Calculated properties

Hf₅N₄ [I4/m, No. 87] by HSE (remark: doubtful: it includes the strain energy of another functional's geometry) -> enthalpy of formation -1.6 eV per atom
Cd₃Mg₂SSe₄ [Cm, No. 8] by mBJ -> photon energy at which the absorption coefficient reaches 10 μm⁻¹ 3.696 eV, reflectivity R(λ = 589 nm) 15.41 %, refractive index at 589 nm 2.292, k (589 nm) 0.001, refractive index at 193 nm 2.243, k (193 nm) 1.477
Sn₃Ge₃Si₁₀ [Cm, No. 8] by r²SCAN -> unit-cell edge length a 14.99 Å, cell parameter along the b axis 3.999 Å, unit cell dimension c 13.87 Å
SnIn₄Ag₃ [P3m1, No. 156], Sb dopant on a Sn site, substituted fraction x = 1/4 by GGA-PBEsol (remark: doubtful) -> substitution energy 0.2 eV
Pt₂Ta₂ZrSe₁₀ [P3m1, No. 156], neutral missing Ta atom (site 2 of 2), 45-atom cell, μ_i = μ_i(pure element) by vdW-DF2 (remark: doubtful: it includes the strain energy of another functional's geometry) -> formation energy 2.0 eV
Au₄Pd₂Sr [I4/mmm, No. 139], (100) facet, film thickness 7.0 Å by r²SCAN -> nearest-neighbor distance averaged over all atoms 2.782 Å, geometric slab thickness excluding atomic radii 5.994 Å, shortest nearest-neighbor distance 2.672 Å
IrGe₂ [Fm-3m, No. 225], (110) facet, film thickness 8.4 Å by HSE (remark: doubtful: it includes the strain energy of another functional's geometry) -> E_surf 1.2 J/m²
Ag2SeO4 [Fddd], (001) surface, 12.5 Å film by GGA-PBEsol -> IP 6.3 eV